CuCNS [P63mc], Li substituting for Cu, 1 in 8
functional: r²SCAN
unit cell dimension a: 3.815 angstrom
cell parameter along the c axis: 10.93 angstrom
average distance from the dopant site to its nearest neighbor: 1.903 angstrom
relative variation of the volume per atom: 1.637 %

Ag5Cu2 [I4/mmm]
functional: r²SCAN
unit cell dimension a: 2.880 angstrom
cell parameter along the c axis: 26.38 angstrom
mass density: 10.11 g/cm³
average nearest-neighbor distance ⟨dNN⟩: 2.702 angstrom
minimum interatomic distance: 2.452 angstrom

Pd2 Rh1 V2 [I4/mmm]
functional: r²SCAN
unit cell dimension a: 2.706 angstrom
cell parameter along the c axis: 18.95 angstrom
mass density: 9.995 g/cm³
average nearest-neighbor distance ⟨dNN⟩: 2.649 angstrom
minimum interatomic distance: 2.631 angstrom

Ca2GeS4 [Fddd]
functional: HSE06
unit cell dimension a: 7.577 angstrom
unit cell dimension b: 12.25 angstrom
cell parameter along the c axis: 15.14 angstrom
mass density: 2.658 g/cm³
average nearest-neighbor distance ⟨dNN⟩: 2.384 angstrom
average distance from Ca to its 6 nearest neighbors: 2.877 angstrom
experimental value: Ca2GeS4 (orthorhombic, Pnma): density 2.66 g/cm³ (calculated from X-ray cell)

Sn4 Ta1 Ti1 [I4/mcm], Mo on the Ti site (Mo_Ti), 1 in every 4 substituted
functional: r²SCAN
unit cell dimension a: 6.898 angstrom
cell parameter along the c axis: 11.28 angstrom
average distance from the dopant site to its 10 nearest neighbors: 2.940 angstrom
relative variation of the volume per atom: -0.864 %

L12 PtNi3, Be on the Ni site (Be_Ni), 1 in every 24 substituted
functional: PBEsol
unit cell dimension a: 3.593 angstrom
average distance from the dopant site to its 12 nearest neighbors: 2.521 angstrom
relative variation of the volume per atom: -0.664 %

Cu1 H2 K1 [C2/m], Ag on the Cu site (Ag_Cu), 1 in every 8 substituted
functional: PBEsol
unit cell dimension a: 11.10 angstrom
unit cell dimension b: 4.697 angstrom
cell parameter along the c axis: 5.619 angstrom
average distance from the dopant site to its 4 nearest neighbors: 1.911 angstrom
relative variation of the volume per atom: 2.474 %

Cl6 Co1 Tc1 [P-31m]
functional: r2SCAN+rVV10
unit cell dimension a: 6.101 angstrom
cell parameter along the c axis: 5.859 angstrom

Mg2CdZn2Te5 [P1], Hg substituting for Zn (site 1 of 2), 1 in 6
functional: PBEsol
unit cell dimension a: 4.465 angstrom
unit cell dimension b: 4.465 angstrom
cell parameter along the c axis: 18.55 angstrom
average distance from the dopant site to its 4 nearest neighbors: 2.830 angstrom
relative variation of the volume per atom: 1.365 %

Cu2CdSiSe4 [I-42m], Sb substituting for Se, 1 in 16
functional: r²SCAN
unit cell dimension a: 5.753 angstrom
cell parameter along the c axis: 11.01 angstrom
average distance from the dopant site to its 4 nearest neighbors: 2.571 angstrom
relative variation of the volume per atom: 1.548 %

fluorite-type PtSn2 [Fm-3m], Co substituting for Pt, 1 in 8
functional: r²SCAN
unit cell dimension a: 6.433 angstrom
average distance from the dopant site to its 8 nearest neighbors: 2.701 angstrom
relative variation of the volume per atom: -2.189 %

Sc2V2GeSi [P4mm], Ga substituting for Ge, 1 in 4
functional: r²SCAN
unit cell dimension a: 3.738 angstrom
cell parameter along the c axis: 7.226 angstrom
average distance from the dopant site to its 9 nearest neighbors: 2.710 angstrom
relative variation of the volume per atom: 0.208 %

Zr8ZnN4 [P-1]
functional: r²SCAN
unit cell dimension a: 3.292 angstrom
unit cell dimension b: 8.165 angstrom
cell parameter along the c axis: 8.165 angstrom

Al1 Ba1 Ca1 Cu1 [R3m]
functional: r²SCAN
unit cell dimension a: 4.368 angstrom
cell parameter along the c axis: 24.41 angstrom

Cd1 I4 Pb1 [C2/m], Al on the Cd site (Al_Cd), 1 in every 6 substituted
functional: r2SCAN+D3(BJ)
unit cell dimension a: 15.90 angstrom
unit cell dimension b: 4.386 angstrom
cell parameter along the c axis: 7.754 angstrom
average distance from the dopant site to its 6 nearest neighbors: 2.984 angstrom
relative variation of the volume per atom: -0.674 %

As1 Sr2 [I4/mmm], Bi on the As site (Bi_As), 1 in every 10 substituted
functional: r²SCAN
unit cell dimension a: 4.871 angstrom
cell parameter along the c axis: 16.99 angstrom
average distance from the dopant site to its 9 nearest neighbors: 3.491 angstrom
relative variation of the volume per atom: 1.926 %